When AlAs (space group C2/m, #12) is calculated with GFN1-xTB (tight binding), the highest zone-centre vibration of the computed cell is 438.8 cm⁻¹.

We ran PET-MAD-S 1.6 (machine-learned potential) on InSb-I and found that its highest zone-centre vibration of the computed cell is 175.4 cm⁻¹.